Calculated properties

[transition-state theory with Eckart tunneling on CCSD(T)//ωB97X-D3(BJ)] protonolysis reaction SiI3OCH3(g) + HI(g) → SiI4(g) + CH3OH(g) (remark: the same calculation in ωB97M-V missed its lab check on rates; its basis overbinds saddles with such heavy atoms, so the barrier is probably too low): log10 of the bimolecular rate constant in cm³/(molecule·s) at 100 °C (high-pressure limit) = -29.0, log10 of the bimolecular rate constant in cm³/(molecule·s) at 200 °C (high-pressure limit) = -25.9, log10 of the bimolecular rate constant in cm³/(molecule·s) at 300 °C (high-pressure limit) = -23.8, log10 of the bimolecular rate constant in cm³/(molecule·s) at 400 °C (high-pressure limit) = -22.4
[RPBE on rescaled r²SCAN geometries] cubic tungsten mononitride (WN) in Pm-3m, Br at a vacancy trap on the N sublattice, Br with 4 W and 8 N neighbors (remark: not checked against measurements; the lowest interstitial has a host atom off its site, which may take a high barrier to reach; in the undisturbed crystal it would dissolve less, bind to vacancies much more strongly and perhaps move faster; the small cell strains the interstitial, raising its energy; the small cell strains the trapped impurity, raising its energy): ZPE-uncorrected E_bind(Br_i–vacancy) with attraction taken as positive = 2.82 eV, Eb(Br–vacancy) for interstitial Br (positive = bound, incl. r²SCAN ZPE) = 2.82 eV
[r²SCAN+rVV10] Y,P-codoped polar orthorhombic Hf0.5Zr0.5O2 (Pca2₁) with 3.12% Y and 3.12% P on the cation sites, σ = 0, single SQS configuration, Hf15Zr15YPO64 (remark: not checked against measurements): orientationally averaged ε∞ = 4.79
[r²SCAN on HSE06 geometries] α-quartz SiO2 in P3221, Zr on Si's site next to interstitial Cu, charge +2, spin 1/2, about C1 symmetry, nucleus: O with 2 Si at 1.62 to 1.65 Å, 2.62 Å from the atom with the most spin (remark: in a test radical the isotropic part was over 25% off the all-electron value): isotropic hyperfine parameter a for ¹⁷O = -11.8 MHz, anisotropic part b of the ¹⁷O hyperfine interaction (A∥ = a_iso + 2b) = -3.28 MHz
[B3LYP-D4/C-PCM with 12 explicit outer waters] [TiO(C6H5O)(OH)3]2− in water, square pyramidal, singlet, ligand bound by 1 phenolic O; ligand, in any protonation state: phenolate: mean Ti–O bond length to the ligand's phenol group = 2.063 Å, d_avg(Ti=O) = 1.680 Å, mean Ti–O(hydroxo) distance = 1.975 Å, number of solute–H···OH₂ hydrogen bonds to the outer waters = 2, total number of HBs accepted from the outer solvating waters = 9
[r²SCAN] amorphous ternary oxide containing gallium and zinc in a mole ratio of 1 to 2, O atom (bonded to 3 Ga; 2.47 Å from the defect) at an O vacancy holding one H (charge -1; as H on metal; the missing O was bonded to 1 Ga and 2 Zn; nearest metals Zn at 1.3 Å, Zn at 2.0 Å, Ga at 2.7 Å, Ga at 3.2 Å and Ga at 3.4 Å) (remark: not checked against measurements; a learned potential made the glass; metals trap two of the electrons, and in HSE06 such forms are almost never as stable as charge +1; without the cell's charged background, about 0.2 eV higher per unit of positive charge; with the core hole its sign may differ): O 1s binding energy shift in the initial-state approximation, relative to the O mean in the pristine film = 0.39 eV, initial-state ΔBE(O 1s) vs. the same atom without the defect = -0.28 eV
[HSE06 ΔSCF on r²SCAN+rVV10 geometries] bare AlN(10-10), Ti atom (in C6H18N3Ti; bonded to 3 N, and to 2 N of the surface) of the adsorbed product of the step Ti(NMe2)4 → Ti(NMe2)3* + NMe2*, coverage 1.08 per nm² (remark: its lab check passed, but had no case like this; its calibration, in a metal, may not carry over; the product may have lower forms; less sure, as electrons probably drifted into a level that the hole pulls down; less sure for a transition metal in a compound): Ti 2p3/2 core-level binding energy (CLBE, from the surface's pre-adsorption vacuum level, aligned to one measured peak) = 461.45 eV
[rev-vdW-DF2] surface reaction COH* → CO* + H* over θ-CuAl2(101) (Al/Cu termination) (remark: not checked against measurements): ΔEr (each adsorbed species calculated separately) = -0.71 eV
[HSE06] 4H-SiC in P63mc, Sc on Si's site next to interstitial O, 4H polytype, charge +1, spin 1, on the quasi-cubic site of Si, about C1 symmetry (remark: the ground state is unsure): total spin population on the C atoms = 1.68 electrons, total spin population on the O atoms = 0.09 electrons, total spin population on the Sc atoms = 0.15 electrons, total spin population on the Si atoms = 0.08 electrons
[RPBE//rev-vdW-DF2] adsorbed Mo atom on the Si-terminated (110) surface of Mo3Si carrying 11.8 preadsorbed Si per nm², slab cell with a surface area of 1.35 nm² (remark: the same calculation in rev-vdW-DF2 missed its lab check on clean surfaces; the surface itself rearranges): ΔE_form vs. Mo(s) = 0.14 eV, shift in adsorption energy vs. the clean surface (positive if weaker) = -0.95 eV
[r²SCAN+rVV10] bare silicon (001) surface with a 2×1 reconstruction, band of the bend of GeH bonded to three Si (2 modes per cell) at the reacting site after the step SnH4(g) → SnH3* + H* (at neighbouring atoms of two dimers in one row (bare Ge and bare Ge)), 2.4 nm² per periodic cell (remark: the product may have lower forms): position of the band's lowest-lying mode in the harmonic approximation = 568 cm-1, harmonic wavenumber of the highest mode in the band = 578 cm-1
[ωB97M-V/SMD//B3LYP-D4] the aqueous cleavage of the Si-Si bond of SiHF-Si on an edge of a ten-atom cage cut from silicon and capped with H, as on a (100) face (a cluster model of silicon) by water (helped by H3PO4), 3 further explicit waters, etchant at 1 mol/L, associative path (remark: this method missed its lab check): ΔG of the reactant complex vs. separated reactants (25 °C) = 21.9 kJ/mol, activation free energy ΔG‡ from the isolated reactants to TS1 at 25 °C (H transfer with formation of the Si-O bond) = 78.3 kJ/mol, relative free energy ΔG of the adduct IM1 at 25 °C (separated reactants taken as zero) = 63.1 kJ/mol, ΔG‡ of TS2 (Si–Si scission, 25 °C) measured from the separated reactants = 81.5 kJ/mol, relative free energy of the bond-cleaved second intermediate bearing a new group on its center (25 °C, sum of isolated reactants set to zero) = 76.7 kJ/mol, free energy of the third transition state (3 hydrogen transfers) relative to the isolated reactants at 25 °C = 90.7 kJ/mol
[r²SCAN-D4//ωB97X-D3(BJ)] product complex of the gas-phase ligand exchange AlH(CH3)2 + Al(N(CH3)2)3 → Al(N(CH3)2)(CH3)2 + AlH(N(CH3)2)2, total electron spin 0 (remark: not checked against measurements): 298 K enthalpy referenced to the isolated reactants = -244.2 kJ/mol
[ωB97M-V//r²SCAN+rVV10] (111) surface of β-PbF2, reaction PbI* + F* + SiI4(g) → PbI2* + SiFI3(g) at a top Pb atom (originally bonded to 7 F), 1.35 nm² slab cell (remark: not checked against measurements; may include a rearrangement of the surface): ligand uptake energy (negative = exothermic) = -1.11 eV
[harmonic transition-state theory on RPBE//rev-vdW-DF2] dissociation of adsorbed CHCO into adsorbed CHC and O on Ir(100): base-10 logarithm of the forward reaction rate constant in s⁻¹ at 200 °C = -6.1, base-10 logarithm of the forward reaction rate constant in s⁻¹ at 300 °C = -2.9, base-10 logarithm of the forward reaction rate constant in s⁻¹ at 400 °C = -0.6, base-10 logarithm of the per-site reverse rate constant in s⁻¹ at 300 °C and unit coverages = -0.9
[TASK] Si vacancy near the interface in a HfO2/SiO2/Si(110) stack, in Si, 6.5 Å from interface 1 (upper Si(110) face in contact with SiO2), site coordinated by 4 Si (remark: one site in one model; one charge is only metastable; a nearby site is lower; a lower state of another sort isn't counted; the same calculation in HSE06 missed its lab check): +2/+1 trap level above the silicon valence band edge = -0.48 eV